- amorphous SiO2 on monolayer MoS2, O atom (bonded to 2 Si at 1.63 to 1.64 Å with an angle of 118°; 1.8 Å into the amorphous SiO2 from the interface) in a stack: HSE06 ΔSCF on HSE06+D3(BJ) geometries (remark: atoms' shifts narrowly missed their lab check; one small model of the interface) core-level shift (CLS) of O 1s from its mean binding energy at interior sites of the amorphous SiO<sub>2</sub> -0.31 eV
- InGaZnO<sub>4</sub> in a low-density amorphous state at 5.53 g/cm³, O atom (neighbours Zn at 1.86 Å (which has 3 O), In at 2.03 Å (4 O), In at 2.19 Å (6 O); 2.82 Å from the defect) at an O vacancy (charge +2; the missing O was bonded to 2 In and 1 Ga; nearest metals In at 2.4 Å, In at 2.5 Å, Ga at 2.9 Å, Ga at 3.0 Å and Zn at 3.1 Å): LAK ΔSCF on r²SCAN geometries (remark: not checked against measurements; a learned potential made the glass; without the cell's charged background, about 0.2 eV higher per unit of positive charge) O 1s XPS binding energy shift vs. the mean over O atoms in the defect-free film 0.42 eV
- non-crystalline HfO<sub>2</sub> layer over a non-crystalline InGaZnO<sub>4</sub> underlayer, O atom (bonded to 1 H at 0.99 Å, 1 Zn at 1.99 Å and 1 Hf at 2.10 Å; bonded to the added H; 0.7 Å into the amorphous InGaZnO4 from the interface) at an O vacancy with added H (charge +3; 0.2 Å into the amorphous InGaZnO4 from the interface) in a stack: PBEsol ΔSCF on HSE06 geometries (remark: atoms' shifts narrowly missed their lab check; one small model of the interface; includes a wider rearrangement of the stack; atoms move off their sites; the passivant doesn't stay bonded at the defect) O 1s chemical shift relative to the same atom in the absence of the defect 1.05 eV, initial-state contribution to the O 1s core-level shift relative to the same atom without the defect 0.28 eV, final-state contribution to the O 1s core-level shift relative to the same atom without the defect 0.77 eV
- amorphous indium gallium zinc oxide with an atomic ratio of In:Ga:Zn = 1:3:2, O atom (neighbours Ga at 1.83 Å (which has 4 O), In at 2.16 Å (5 O), In at 2.30 Å (5 O), In at 2.55 Å (4 O); 2.75 Å from the defect) at an O vacancy holding one H (charge -1; as H on metal; the missing O was bonded to 2 In, 1 Ga and 1 Zn; nearest metals Ga at 1.8 Å, In at 1.9 Å, Zn at 2.6 Å, In at 3.0 Å and Ga at 3.6 Å): LAK ΔSCF on r²SCAN geometries (remark: not checked against measurements; a learned potential made the glass; it may ionize in a larger cell; metals trap two of the electrons, and in HSE06 such forms are almost never as stable as charge +1; without the cell's charged background, about 0.2 eV higher per unit of positive charge) O 1s XPS binding energy shift vs. the mean over O atoms in the defect-free film 0.39 eV